Calculated properties

Q: What does r2SCAN+SOC give for electrons in KAlSi3O8 (space group P-1)?
A: The Seebeck coefficient at 300 K (doping 1e+18 per cm³) is -406 μV/K, the Seebeck coefficient at 300 K (doping 1e+19 per cm³) is -215 μV/K and the Seebeck coefficient at 300 K (doping 1e+20 per cm³) is -69 μV/K.

Q: What does r2SCAN+U give for Mg2NiTa2O8 (space group C2/c) (at 600 K)?
A: The lattice thermal conductivity is 3.0 W/(m K), the isotopically pure lattice thermal conductivity is 3.0 W/(m K), the lattice thermal conductivity in 100 nm grains is 2.5 W/(m K), the lattice thermal diffusivity is 0.87 mm²/s, the isochoric heat capacity is 3.47 MJ/(m³ K) and the heat capacity weighted anharmonic linewidth percent of frequency is 3.7.